First-principles data

- (11-20)-oriented GaAlP2 surface [R-3m, No. 166], 7.7 Å thin film: r²SCAN+rVV10 surface energy 1.1 J/m2
- (010)-oriented Hf2Nb2CN2 surface [Imm2, No. 44], 4.5 Å thin film: PET-OMAD-S (machine-learned potential) surface energy 1.7 J/m2
- TaMo8 [I4/mmm], (100) surface, 9.4 Å film: SevenNet-0 (machine-learned potential) surface energy 3.1 J/m2
- (110)-oriented disilver trioxide surface [Fdd2, No. 43], 16.2 Å thin film: TM (remark: doubtful: it includes the strain energy of another functional's geometry) surface energy 1.6 J/m2